Simulation summary

crystal & symmetry & system & functional & result \\
\hline
orthorhombic Zr$_3$N$_4$ (zirconium(IV) nitride) & Pnma, #62 & Mg interstitial defect & the study of a defect (r2SCAN, against HSE06's band edges) & defect's formation energy in mid-gap, under the growth that favours it 2.26 eV; interstitial's formation energy in mid-gap, from its element 0.40 eV \\
triclinic WLa$_4$Si$_5$O$_{18}$ & P1, #1 & - & DFT-r2SCAN & volume 15.1 Å³ per atom \\
orthorhombic MoYC$_2$(101) surface & Pnma, #62 & slab: large & RPBE & adsorption energy of H by RPBE -0.99 eV \\
monoclinic ZnMg$_2$S$_3$ & Cc, #9 & As atom occupying a S lattice site & r2SCAN, against HSE06's band edges & defect's donor level, below the conduction-band bottom 3.08 eV; defect's acceptor level, above the valence-band top 1.87 eV; defect's deepest level, from the nearer band edge 1.87 eV \\